DFT results

* tetragonal Al₂SSe₂ in I4₁md, no. 109: GLLB-SC theoretical minimum vertical band gap 4.543 eV
* monoclinic BiCoTi₃ in P2₁/m, no. 11: LDA (remark: doubtful: it includes the strain energy of another functional's geometry) formation enthalpy -0.2 eV/atom